Calculations on ThPb (P4/mmm) with r2SCAN meta-GGA yield a lattice constant a of 3.638 Å, a lattice constant c of 4.550 Å, a density of 12.11 g/cm³, a mean distance to the nearest neighbour of 3.434 Å and a shortest distance from Pb to another atom of 3.434 Å. As measured, ThPb (tetragonal, related to α-ThSi2, I41/amd) has a density of 12.51 g/cm³ (X-ray density, X-ray powder diffraction).